Simulation summary

Task: estimate the LDA on r2SCAN+rVV10 geometries result for an m-Hf0.5Zr0.5O2 (-111) slab in vacuum (P21/c, 5 cation layers) (alternating Hf and Zr planes, 3 NH3 adsorbed per 44 Å² cell on each surface) (remark: not checked against measurements).
Answer: E_surf (mean of both faces, relative to the crystal and free NH3 at 0 K) -0.01 J/m^2, E − E_ref (ref.: bulk monoclinic P21/c with isolated NH3 at 0 K) -2.4 meV per cation and binding energy per adsorbed NH3 relative to the pristine film (negative for favorable binding) -1.235 eV

Task: estimate the r2SCAN on r2SCAN+rVV10 geometries result for a free-standing (100) film of 6 cation layers cut from monoclinic (P21/c) ZrO2 (1×2 cell, bare) (remark: not checked against measurements).
Answer: E_surf (mean of both faces) 1.73 J/m^2, energy above the bulk monoclinic (P21/c) polymorph 498.8 meV per cation and abs. face-to-face vacuum-level offset 0.00 eV

Task: estimate the r2SCAN+rVV10 result for a free-standing HfO2 slab (parent phase: polar orthorhombic Pca21, orientation: (001), cation layers: 6) (P ∥ c, 1 H2O(ads) per face and 1 H⁺ transferred (+ face → − face) per 26 Å² cell) (remark: not checked against measurements).
Answer: E_surf (mean of both faces, relative to the crystal and free H2O at 0 K) 0.91 J/m^2, E − E_ref (ref.: bulk monoclinic P21/c with isolated H2O at 0 K) 293.5 meV per cation and bulk energy of the parent phase with respect to monoclinic P21/c bulk 44.8 meV per cation

Task: estimate the rev-vdW-DF2 result for a (100) slab of Ni2Si (dinickel silicide) (Pnma) (outer planes as cut: Ni/Ni/Ni/Ni at depths of 0.0/0.6/1.1/1.7 Å, axes: 5.0 × 3.7 × 7.0 Å) (remark: not checked against measurements).
Answer: E_surf (at mid-range chemical potentials) 2.86 J/m^2, E_surf (Si-poor limit) 2.60 J/m^2 and E_surf (Si-rich limit) 3.12 J/m^2

Task: estimate the PBEsol on r2SCAN+rVV10 geometries result for a free-standing (110) film of 10 cation layers cut from zinc blende (F-43m) AlN (indexed on a 4.4 × 4.4 × 4.4 Å cell, 2×2 cell, with 3 HF taken up on each face per 54 Å² cell) (remark: not checked against measurements).
Answer: E_surf (mean of both faces, relative to the crystal and free HF at 0 K) -0.36 J/m^2, energy above the bulk hexagonal wurtzite phase (P63mc) plus free HF at 0 K -15.4 meV per cation, energy of the crystal that it was cut from relative to the bulk wurtzite (P63mc) phase 44.7 meV per cation and binding energy per adsorbed HF relative to the pristine film (negative for favorable binding) -3.155 eV

Task: estimate the one-shot HSE06 on r2SCAN+rVV10 orbitals and geometries result for a suspended 4-cation-layer-thick TiO2 membrane cut parallel to the (110) plane of anatase (I41/amd) (before adsorption) (remark: not checked against measurements).
Answer: E_surf (mean of both faces) 1.05 J/m^2

Task: estimate the r2SCAN+rVV10//rev-vdW-DF2 result for the (102) surface of RhSi (Pnma) (outer planes as cut: Rh/Si/RhSi/Si at depths of 0.0/0.1/0.5/0.8 Å, axes: 5.6 × 3.1 × 6.4 Å) (remark: not checked against measurements).
Answer: E_surf 2.82 J/m^2

Task: estimate the optB88-vdW//rev-vdW-DF2 result for the (103) surface of Al3Ti (I4/mmm) (outer planes as cut: Al/Al/Ti/Al at depths of 0.0/0.6/1.1/1.7 Å, axes: 3.8 × 3.8 × 8.6 Å) (remark: not checked against measurements).
Answer: E_surf (at mid-range chemical potentials) 1.72 J/m^2

Q: What does rev-vdW-DF2 give for a (211) slab of Al3Sc (scandium trialuminide) (Pm-3m) (outer planes as cut: Al2/AlSc/Al2/AlSc at depths of 0.0/0.8/1.7/2.5 Å) (remark: not checked against measurements)?
A: The E_surf (at mid-range chemical potentials) is 1.57 J/m^2, the E_surf (Al-poor limit) is 1.65 J/m^2 and the E_surf (Al-rich limit) is 1.49 J/m^2.

Task: estimate the LDA on rescaled PBEsol geometries result for the (7 -1 1) surface of Al (Fm-3m) (unreconstructed, vicinal to (100)) (remark: not checked against measurements).
Answer: E_surf 1.15 J/m^2

Task: estimate the LDA on r2SCAN+rVV10 geometries result for a free-standing (11-20) film of 10 cation layers cut from wurtzite (P63mc) GaN (with 3 H2O taken up on each face per 29 Å² cell) (remark: the same calculation in r2SCAN+rVV10 missed its lab check).
Answer: E_surf (mean of both faces, relative to the crystal and free H2O at 0 K) -1.46 J/m^2 and binding energy per adsorbed H2O relative to the pristine film (negative for favorable binding) -2.082 eV

Task: estimate the optB88-vdW//rev-vdW-DF2 result for a (100) slab of IrSi (iridium monosilicide) (Pnma) (outer planes as cut: Ir2/Si/Si/Ir2 at depths of 0.0/1.0/1.8/2.8 Å, axes: 5.6 × 3.3 × 6.3 Å) (remark: not checked against measurements).
Answer: E_surf (at mid-range chemical potentials) 3.00 J/m^2

Q: What does rev-vdW-DF2 give for a (111) slab of HfSi (hafnium monosilicide) (Pnma) (outer planes as cut: Hf/Si/Hf/Si at depths of 0.0/0.3/0.4/1.1 Å, axes: 6.9 × 3.8 × 5.2 Å) (remark: not checked against measurements)?
A: The E_surf is 2.44 J/m^2.

Task: estimate the r2SCAN+rVV10 on rescaled PBEsol geometries result for a (112) slab of Cu (copper) (Fm-3m) (unreconstructed (111) vicinal) (remark: not checked against measurements).
Answer: E_surf 2.05 J/m^2
Experimentally, Cu (Fm-3m) has a mean surface energy of 1.725 J/m².

Task: estimate the PBEsol on r2SCAN+rVV10 geometries result for an unsupported w-ZnO(10-10) film (P6_3mc, 8 cation layers) (before adsorption) (remark: not checked against measurements).
Answer: E_surf (mean of both faces) 1.00 J/m^2, excess energy over wurtzite bulk (P63mc) 130.8 meV per cation and abs. face-to-face vacuum-level offset 0.00 eV

Task: estimate the one-shot HSE06 on r2SCAN+rVV10 orbitals and geometries result for a freestanding (210)-oriented film of rocksalt MgO (Fm-3m, 16 cation layers thick) (before adsorption) (remark: not checked against measurements).
Answer: E_surf (mean of both faces) 1.74 J/m^2 and energy relative to the bulk rock salt (Fm-3m) phase 265.8 meV per cation

Q: What does r2SCAN on r2SCAN+rVV10 geometries give for a free-standing (01-12)-cut membrane of corundum-structured Al2O3 (R-3c) comprising 8 cationic layers (indexed using lattice parameters 4.8, 4.8 and 13.0 Å, applied biaxial strain of +2%, nothing adsorbed) (remark: not checked against measurements)?
A: The E_surf (mean of both faces, relative to the equally strained crystal) is 1.91 J/m^2, the energy relative to the bulk α (corundum, R-3c) phase without strain is 397.5 meV per cation, the energy of the equally strained crystal that it was cut from relative to the bulk α (corundum, R-3c) phase without strain is 21.2 meV per cation and the abs. face-to-face vacuum-level offset is 0.00 eV.

Q: What does LDA on rescaled PBEsol geometries give for the (6 -1 1) face of NiAl (nickel monoaluminide) (Pm-3m) (unreconstructed, vicinal to Al-ended (100), second lowest-energy edge termination in PBEsol at midway chemical potentials, whose least coordinated atom is Al with 6 neighbours, stoichiometric) (remark: not checked against measurements)?
A: The E_surf (chemical potentials midway between the pure elements' limits) is 2.30 J/m^2.

Q: What does PBEsol on r2SCAN+rVV10 geometries give for a free-standing (01-11) film of 6 cation layers cut from hexagonal (P-3m1) La2O3 (Miller indices referred to a 3.9 × 3.9 × 6.1 Å cell, 2×1 surface cell, 1 NH3 adsorbed per 55 Å² cell on each surface) (remark: not checked against measurements)?
A: The E_surf (mean of both faces, relative to the crystal and free NH3 at 0 K) is 0.53 J/m^2, the energy relative to the bulk hexagonal (P-3m1) phase and free NH3 at 0 K is 151.9 meV per cation and the binding energy per adsorbed NH3 relative to the pristine film (negative for favorable binding) is -0.638 eV.

Task: estimate the r2SCAN+rVV10 result for a free-standing fluorite (Fm-3m) CeO2(110) slab with 8 cation layers (42 Å² surface cell, 2 HF added to each of the top and bottom faces) (remark: not checked against measurements).
Answer: E_surf (mean of both faces, relative to the crystal and free HF at 0 K) 0.11 J/m^2, energy relative to the bulk cubic (fluorite, Fm-3m) phase and free HF at 0 K 35.9 meV per cation and binding energy per adsorbed HF relative to the pristine film (negative for favorable binding) -1.721 eV

Task: estimate the r2SCAN+rVV10 result for the 3-cation-layer rutile (P42/mnm) SnO2(100) slab in vacuum (before adsorption) (remark: not checked against measurements).
Answer: E_surf (mean of both faces) 1.67 J/m^2, relative energy with respect to the bulk rutile phase (P42/mnm) 1057.1 meV per cation and abs. face-to-face vacuum-level offset 0.00 eV

Task: estimate the r2SCAN+rVV10 on rescaled PBEsol geometries result for a (331) slab of TiN (titanium nitride) (Fm-3m) (miscut from nitrogen-terminated (111), not reconstructed, energetically preferred edge in PBEsol at the middle of the chemical potential range, most undercoordinated atom N with 3 neighbors, 0.67 N atoms per period short of the bulk-plus-terrace count) (remark: not checked against measurements).
Answer: E_surf (chemical potentials midway between the pure elements' limits) 3.25 J/m^2